DFT results

PBEsol gives the (110) surface of Heusler MnRu2Ga in Fm-3m (8.4 Å film) (remark: not the ground state) a density of states within about 0.2 eV of the Fermi energy of 0.789 states/eV per atom, a spin polarisation near the Fermi level of 26.54 % and a maximum spin magnetic moment on a single atom of 2.898 Bohr magnetons.